Computed values

When YSc2GaN4 (Cm) is calculated with PET-OMat-S (machine-learned potential), the min. optical phonon freq. at Γ (imag. as negative) is 97.41 cm-1. We ran MACE-MPA-0 (machine-learned potential) on Pt₃CoSc₄ (Pmm2) (remark: doubtful: it relaxed to a cell whose proportions differ from the given one's by over 8%) and found that its min. optical phonon freq. at Γ (imag. as negative) is 47.10 cm-1. We ran rVV10 on SnTiS₂Se₂ (P3̄m1) and found that its min. optical phonon freq. at Γ (imag. as negative) is -64.09 cm-1. When TiRu₄W₃ (I4/mmm) is calculated with HSE06 hybrid DFT, the min. optical phonon freq. at Γ (imag. as negative) is 82.47 cm-1. When NbBAsO (P4/nmm) is calculated with MACE-MPA-0 (machine-learned potential), the min. optical phonon freq. at Γ (imag. as negative) is -482.1 cm-1. When Hg4Zn2SeTe5 (Cm) is calculated with PET-MAD-S 1.6 (machine-learned potential), the min. optical phonon freq. at Γ (imag. as negative) is 19.61 cm-1. When LaCN₂Cl (P2₁/m) (biaxially strained by -3.6% in the (001) plane, cell otherwise fixed) is calculated with DFT (PBEsol), the min. optical phonon freq. at Γ (imag. as negative) is 85.96 cm-1, the mean high-frequency relative permittivity is 5.075 and the static refractive index n(0) averaged over directions is 2.253. When MnSc₆GeN (F4̄3m) is calculated with PET-OMat-S (machine-learned potential), the min. optical phonon freq. at Γ (imag. as negative) is -105.7 cm-1. When BaSn3O4 (P-62c) is calculated with DFT (PBEsol), the min. optical phonon freq. at Γ (imag. as negative) is 56.81 cm-1, the mean high-frequency relative permittivity is 6.442 and the static refractive index n(0) averaged over directions is 2.538. When Lu₃O₈ (P6̄2m) is calculated with SevenNet-0 (machine-learned potential), the min. optical phonon freq. at Γ (imag. as negative) is -563.7 cm-1. When Au₆TaMg (P4/mmm) is calculated with DFT (PBEsol), the min. optical phonon freq. at Γ (imag. as negative) is 49.12 cm-1. When La2Ni2Ag (Cmmm) is calculated with MACE-MPA-0 (machine-learned potential), the min. optical phonon freq. at Γ (imag. as negative) is 53.82 cm-1. We ran DFT (PBEsol) on ordered NiGe₀.₅Si₀.₅ (P4/nmm) and found that its min. optical phonon freq. at Γ (imag. as negative) is 99.32 cm-1. We ran PET-OMat-S (machine-learned potential) on Al₃Pt₂ (P3̄m1) (+1.2% uniaxial strain parallel to [0001]) and found that its min. optical phonon freq. at Γ (imag. as negative) is 103.9 cm-1. When Os₆BSi₂ (P6̄2m) is calculated with DFT (PBEsol), the min. optical phonon freq. at Γ (imag. as negative) is 69.82 cm-1. We ran PET-MAD-S 1.6 (machine-learned potential) on InCu₆La₂ (P3̄m1) and found that its min. optical phonon freq. at Γ (imag. as negative) is 79.31 cm-1.